Calculated properties

Crystal & Symmetry & Case & Functional & Result \\
\hline
LaCo2GeSi (1 0 0) surface & I4mm & 6.0 Å thick & GGA-PBE & mean distance to the nearest neighbour 2.391 Å; distance between the film's outermost nuclei 4.342 Å; shortest distance between two atoms 2.167 Å \\
In6Te3Se2S & - & nanosheet & r²SCAN & mean distance to the nearest neighbour 2.686 Å; height between the outermost atoms 5.827 Å; lattice constant a 4.168 Å; lattice constant b 21.50 Å; mean distance from Se to its 3 nearest neighbours 2.669 Å; mean distance from S to its 3 nearest neighbours 2.560 Å \\
RuCoGeSi (1 0 0) surface & P21 & 13.9 Å thick & GGA-PBEsol & mean distance to the nearest neighbour 2.356 Å; distance between the film's outermost nuclei 12.26 Å; shortest distance between two atoms 2.308 Å \\
Si4H & - & nanosheet, Br substituted for the outermost H atoms & GGA-PBE & mean distance to the nearest neighbour 2.316 Å; height between the outermost atoms 14.71 Å; distance from a replaced site to the nearest atom of the rest of the film 2.244 Å \\
SbGaSe2Te & Cm & nanosheet, 1-layer & PBE+D3(BJ) & mean distance to the nearest neighbour 2.544 Å; height between the outermost atoms 7.827 Å; lattice constant a 4.065 Å; lattice constant b 6.626 Å \\
YCBr & C2/m & nanosheet, 1-layer & PBE+D3(BJ) & mean distance to the nearest neighbour 2.174 Å; height between the outermost atoms 6.704 Å; lattice constant a 3.746 Å; lattice constant b 6.886 Å \\
ZrSnSe4 & P2/m & nanosheet, layer count 2 & PBE+D3(BJ) & mean distance to the nearest neighbour 2.690 Å; height between the outermost atoms 9.311 Å; mean spacing of the layers 6.099 Å \\
bcc iron (0 0 1) surface & - & 18.5 Å thick & GGA-PBE & mean distance to the nearest neighbour 2.447 Å; distance between the film's outermost nuclei 17.03 Å; shortest distance between two atoms 2.437 Å \\